First-principles data

Formula, Space group, Theory, Result
Rb4RuS4, P-43m, PBEsol, atomic volume 31.3 Å3/atom
MnZr2MoB8, Pmmm, PET-OMat-S (machine-learned potential), K0 248 GPa